Computed values

orthorhombic Sb2Se3 [Pnma], sheet, 1 layer; rev-vdW-DF2; mean distance to the nearest neighbour 2.728 Å; height between the outermost atoms 6.293 Å; lattice constant a 4.013 Å; lattice constant b 9.793 Å
AsNb2P [Imm2], (010) facet, 15.3 Å thick film; r2SCAN meta-GGA; mean distance to the nearest neighbour 2.537 Å; distance between the film's outermost nuclei 13.87 Å; shortest distance between two atoms 2.466 Å
BrRb, (001)-oriented film, ~10 Å thick, outermost Rb replaced by Cs; DFT (PBEsol); mean distance to the nearest neighbour 3.422 Å; height between the outermost atoms 7.098 Å; distance from a replaced site to the nearest atom of the rest of the film 3.423 Å
pyrite-type O2Sn [Pa-3], (001) facet, 10.2 Å thick film; DFT (PBEsol); mean distance to the nearest neighbour 2.033 Å; distance between the film's outermost nuclei 9.397 Å; shortest distance between two atoms 1.973 Å
In [Fm-3m], (111) surface, 8.3 Å film; DFT (PBE); mean distance to the nearest neighbour 3.346 Å; distance between the film's outermost nuclei 5.431 Å; shortest distance between two atoms 3.346 Å
MoTa2W2 [Cm], (010) facet, 9.0 Å thick film; r2SCAN meta-GGA; mean distance to the nearest neighbour 2.691 Å; distance between the film's outermost nuclei 6.841 Å; shortest distance between two atoms 2.650 Å
As2Zr [Pnma], (001) facet, 18.0 Å thick film; DFT (PBEsol); mean distance to the nearest neighbour 2.668 Å; distance between the film's outermost nuclei 16.67 Å; shortest distance between two atoms 2.579 Å
ε-AuSn2, (100) facet, 7.1 Å thick film; DFT (PBE); mean distance to the nearest neighbour 2.765 Å; distance between the film's outermost nuclei 5.261 Å; shortest distance between two atoms 2.747 Å